Computed values

| Crystal | Symmetry | System | Theory | Remark | Result |
|---|---|---|---|---|---|
| gaseous W(NH2O)(OH)Cl2 | - | - | PW6B95-D3(BJ)//ωB97X-D3(BJ) | the singlet is spin-contaminated, so the true gap may be twice this; strong spin-orbit coupling is left out | singlet–triplet energy difference (singlet minus triplet) 29.1 kJ/mol |
| amorphous Al2O3 film surface with an areal OH density of 7.2/nm² | - | reaction O-H* + hexyne → O-(hexyne·H)* (hexyne = 3-hexyne), slab cell with a surface area of 1.11 nm² | r2SCAN+rVV10 | one patch of a glass that a learned potential made; the slab has a lower form | dTS(H–C) of the bond formed in the reaction 1.31 Å; dTS(C–O) of the bond formed in the reaction 2.08 Å; dTS(O–H) of the bond cleaved in the reaction 1.27 Å; lower bound for the imaginary normal-mode frequency of the first-order saddle point 769 1/cm; zero-point energy correction to the transition-state energy relative to the separated reactants -0.07 eV |
| single Mo adatom on one pseudomorphic layer of Pd grown on Cu(100) | - | - | r2SCAN+rVV10 | probably depends on the cell's size; functionals disagree on its spin; the added element's arrangement is assumed | nearest-neighbour distance to Pd at the saddle point for the most facile hop 2.52 Å; height above the topmost atom of the clean surface at the saddle point of the lowest-barrier hop 1.92 Å; Bader charge at the saddle point of the lowest-barrier hop 0.67 e; absolute Hirshfeld spin moment of the adatom at the saddle point of the easiest hop 3.62 Bohr magnetons |
| InF2(C2H4)⁺ + F + 2e⁻ channel in electron ionization of gaseous InF3(C2H4) | - | - | r2SCAN-D4//ωB97X-D3(BJ) | not checked against measurements | thermochemical reaction threshold ΔE(0 K) 12.40 eV |
| the aqueous cleavage of the Ge-O bond of Ge(OH)3-OGe(OH)3 (a cluster model of GeO2) by HCl | - | 3 further explicit waters, etchant at 1 mol/L, its parts already together, associative path | ωB97M-V/C-PCM//B3LYP-D4 | this method missed its lab check; in ωB97M-V/SMD it lies below a neighboring minimum, so is no barrier from that side | relative Gibbs energy of TS1 (Ge-Cl formation, 25 °C, separated reactants taken as zero) 14.2 kJ/mol; free energy of the hydrogen-transfer transition state TS2 with respect to the isolated reactants at 25 °C 3.6 kJ/mol |
| isolated neutral Ar–Co atom pair | - | lowest state found, φ defined by V(r) = (Z_1Z_2e²/4πε_0r)φ(r) | scalar-relativistic r2SCAN | not checked against measurements; r2SCAN's free Co atom has a configuration that isn't the lowest in CCSD(T) | V(r)/[Z₁Z₂e²/(4πε₀r)] at a separation of 0.8 Å 0.0187; V(r)/[Z₁Z₂e²/(4πε₀r)] at a separation of 0.9 Å 0.0129; V(r)/[Z₁Z₂e²/(4πε₀r)] at a separation of 1 Å 0.00924; V(r)/[Z₁Z₂e²/(4πε₀r)] at a separation of 1.1 Å 0.00662; V(r)/[Z₁Z₂e²/(4πε₀r)] at a separation of 1.2 Å 0.00475; V(r)/[Z₁Z₂e²/(4πε₀r)] at a separation of 1.3 Å 0.00334 |
| a shorted capacitor of polar (Pca21) ZrO2 (111) between N-ended VN(111) electrodes | - | 6 cation planes thick, rock-salt VN strained to fit the film, abrupt single-domain model, polarization counted from cubic fluorite | RPBE on r2SCAN+rVV10 geometries | the same calculation in HSE06 missed its lab check; the electrode is strained by up to 6.5%; an electrode reconstructed | φBn at the interface where P points from the electrode into the film 0.94 eV; Φn (P pointing toward the interface) 1.29 eV; p-type SBH (polarization away from the interface) 3.00 eV; hole Schottky barrier height with polarization pointing toward the interface 2.65 eV |
| appearance of Br⁺ from gaseous TiOBr under electron impact (co-products: TiO + 2 e⁻) | - | - | ωB97M-V//ωB97X-D3(BJ) | not checked against measurements | thermochemical reaction threshold ΔE(0 K) 15.72 eV |
| GaN(11-20) clean surface | - | reaction Mg(C5H5)2(g) → MgC5H5* + C5H5* (dissociative adsorption; MgC5H5 goes to the Ga atom and C5H5 to the N atom) at two top atoms that surface each other across a trough (bare Ga and bare N), lateral cell area of 1.14 nm² | HSE06-D3(BJ)//r2SCAN+rVV10 | not checked against measurements | adsorption energy before reaction (negative if bound) -2.11 eV |
| isolated neutral Ar–V atom pair | - | lowest electronic state found, head-on collision, vs. center-of-mass energy | scalar-relativistic ωB97M-V | not checked against measurements | minimum approach distance at an energy of 1 eV 2.114 Å; minimum approach distance at an energy of 3 eV 1.841 Å; minimum approach distance at an energy of 10 eV 1.546 Å; minimum approach distance at an energy of 30 eV 1.257 Å; minimum approach distance at an energy of 100 eV 0.941 Å; minimum approach distance at an energy of 300 eV 0.710 Å |
| ionizing electron–Si(NH2)2 collision producing Si(NH2) + NH2⁺ + 2e in the gas phase | - | - | r2SCAN-D4//ωB97X-D3(BJ) | not checked against measurements | thermochemical reaction threshold ΔE(0 K) 15.14 eV |
| TiSi2 | Fddd | Ru substituting for Ti at the (001) stacking fault, displacement vector 1/4[110], lattice parameters b < a < c | r2SCAN meta-GGA | not checked against measurements | segregation energy at the site closest to the fault plane (negative = bound) -0.146 eV |
| monolayer GeSe in the SnS structure | - | biaxially strained by +1%, homogeneous polarization reversal with the lattice clamped | r2SCAN meta-GGA | not checked against measurements | switching barrier Eb 523.29 meV per 4-atom cell |
| AlN | - | arsenic hopping between interstitial positions, path: the lowest for long-range travel, charge -1 | HSE06 hybrid DFT | not checked against measurements | migration energy ΔEm 1.68 eV |
| hcp Ru asymmetric GB, 55°, (-11 7 4 1)/(-3 4 -1 -6) | - | - | PBEsol + Landauer transport | the same calculation in r2SCAN missed its lab check | specific resistance 0.836 fΩ m²; average probability that an electron coming from the (-11 7 4 1) grain is reflected 53.3 %; average probability that an electron coming from the (-3 4 -1 -6) grain is reflected 60.6 %; ballistic Landauer conductance per unit area 0.6815 ×10¹⁵ S/m² |
| adsorbate-free TiN(100) | - | ordered monolayer of the phosphonic acid C12H27O3P (R-PO(OH)2 → RPO3* + H2, R = dodecyl), surface density 4.48 molecules per nm², 2 in each cell | BEEF-vdW on rev-vdW-DF2 geometries | this kind of calculation missed its lab check; such changes were mostly too negative | work-function modification Δϕ due to the coating 1.97 eV |